Calculated properties

r2SCAN meta-GGA gives Re migration by the interstitial mechanism in TiC (Fm-3m) a net atomic charge of Re from Bader analysis, lowest-energy state of 1.13 e, a magnetic moment of Re in the lowest-energy state of 0 μB, a relaxation volume in the lowest-energy state of 24.3 Å^3, a d_min(Re-C) in the lowest-energy configuration of 1.94 angstrom and a d_min(Re-Ti) in the lowest-energy configuration of 2.35 angstrom.
r2SCAN on r2SCAN+rVV10 geometries predicts that intact adsorbed Ti(OMe)4 on Ir(111), with a quarter layer of O in fcc hollows (2×2) (coverage 0.98 per nm²) (remark: a bond of the surface opens) has a work function Φ of the adsorbate/substrate system of 4.31 eV.
PBE0-D3(BJ) on r2SCAN+rVV10 geometries gives one Cl2 molecule in OSG network (SiCOH) of composition Si22C22O33H66 with as many CH3 groups as silicon atoms (at one cell's bottleneck, centred 1.17 Å from the nearest atom of the undisturbed glass, closest contact Cl to H 2.51 Å) (remark: not checked against measurements; the glass is a bond-switching model; for the intact gas, which may also react with the glass; one of the path's saddles is unconfirmed, so the barrier may be too low; the top is approximate, as no saddle converged) a bottleneck energy of the easiest permeation path through the glass, relative to the permeant in vacuum of 0.51 eV and an ETS − E_min for diffusion (TS: highest point of the easiest path through the glass, min: lowest-energy site) of 0.91 eV.
DD-PBE0 on HSE06 geometries gives W_Ga in zincblende gallium(III) phosphide (charge +1, spin 1, about Td symmetry, nucleus: Ga with 4 P at 2.36 to 2.37 Å, 7.71 Å from the atom with the most spin, mean of 12 alike) a Voronoi spin population of the atom of 0.002 electrons.
r2SCAN + T-matrix predicts that Mo_Sn in rutile stannic oxide (P4_2/mnm) (charge +2) (remark: not checked against measurements; the defect's scattering is probably a little low; a charged defect's resonance can depend on the cell's size; the change in the bonds probably reaches beyond the atoms calculated) has a lowest phonon scattering resonance frequency (sharp or broad) from phase-shift analysis of 2.2 THz.
r2SCAN+rVV10//rev-vdW-DF2 gives the elementary step Al(N(CH3)2)3F(ads) → Al(N(CH3)2)2F(ads) + N(CH3)2(ads) on ZrAl3(110) (D0₂₃ structure, Al termination) (remark: the same calculation in rev-vdW-DF2 missed its lab check) a forward barrier Ea,fwd, referenced to the adsorbed reactant of 0.39 eV.
transition-state theory with Eckart tunneling on r2SCAN-D4//ωB97X-D3(BJ) gives the gas-phase silylation reaction Ti(CH3)Cl3 + Si2Cl6 → Ti(SiCl3)(CH3)Cl2 + SiCl4 (remark: not checked against measurements) a decadic logarithm of the reaction rate constant in cm³ per molecule per second at 100 °C in the high-pressure limit of -46.5, a decadic logarithm of the reaction rate constant in cm³ per molecule per second at 200 °C in the high-pressure limit of -40.1, a decadic logarithm of the reaction rate constant in cm³ per molecule per second at 300 °C in the high-pressure limit of -35.8 and a decadic logarithm of the reaction rate constant in cm³ per molecule per second at 400 °C in the high-pressure limit of -32.8.
r2SCAN meta-GGA gives a nearest-neighbor N_As–Vac_As pair in cubic gallium(III) arsenide (net spin 0 μB at charge +3 and 1 μB at charge +2) (remark: one charge is never the lowest (negative U); one charge would lose its carrier to a band; this method missed its lab check) a (+3/+2) defect level above the top of the valence band of -0.01 eV and a (+3/+2) defect level below the bottom of the conduction band of 0.96 eV.
r2SCAN+rVV10 predicts that the reaction GeH4(g) + NH2* → NH(GeH3)* + H2(g) (exchange with a surface group; the two bonds swap partners) at a surface Ga atom on otherwise clean GaN(10-10) (a neighbouring N bears H, 1.32 nm² cell) has a ZPE correction to the activation barrier, measured from an intermediate of -0.14 eV, a ΔE_ZPE of the TS with respect to the separated reactants of -0.04 eV, a zero-point energy correction to the adsorption energy before reaction of 0.06 eV and a ΔE_ZPE of the overall reaction, from separated reactants to separated products of -0.15 eV.
LAK on r2SCAN geometries predicts that an In atom (bonded to 5 O; to 6 O without the defect; 3.01 Å from the defect) at an O vacancy (charge 0; the missing O was bonded to 2 In and 1 Zn; nearest metals Zn at 1.7 Å, In at 2.1 Å, In at 2.5 Å, Zn at 2.7 Å and In at 3.0 Å) in a-InZnO (In:Zn = 5:1) (remark: such values missed their lab check, which had only other elements; a learned potential made the glass; it may ionize in a larger cell) has a QCC C_Q for In-115 of 174 MHz.
optB86b-vdW on r2SCAN geometries gives vacancy-assisted zinc migration in rhenium (P6_3/mmc) (on Re's site, paired with a vacancy of Re) (remark: the same calculation in r2SCAN missed its lab check on differences between solutes) a Q with thermal equilibrium vacancies of 4.91 eV and a Q at fixed vacancy concentration of 1.58 eV.
BEEF-vdW on rev-vdW-DF2 geometries gives an ordered monolayer of the phosphonic acid C18H39O3P (R-PO(OH)2 → RPO3H* + ½ H2, R = octadecyl) on clean Ta-terminated θ-TaN(0001) (3.84 molecules per nm², 2 per cell) (remark: not checked against measurements; the uncoated surface has a lower, rebuilt form; a head's P has sunk onto the metal, so it's no plain phosphonate; a packing that reacted further is lower, so the layer may not last; a proton has passed between the heads, so the equation gives their average form) a grafting energy per molecule from the vapour onto the ungrafted surface (favourable when negative) of -3.93 eV.